Simulation summary

formula  symmetry  case  functional  result
Hf2TiN2  R-3m  +1.12% shear strain between [0001] and [1-100]  r²SCAN  total energy per atom referenced to zero strain 0.670 meV atom⁻¹; shear stress 1.445 GPa
WGeSi  Cmmm  -  LDA  electronic DOS in a window of about ±0.2 eV centered on the Fermi energy 0.174 states/eV per atom
In2 N4 Sc1 Y1  I-4m2  +4.5% biaxial strain in the (001) plane  r²SCAN  volume 13.7 Å3/atom
Ni2 Ru1 W1  P4/mmm  -  PBEsol  enthalpy of formation -0.06 eV atom⁻¹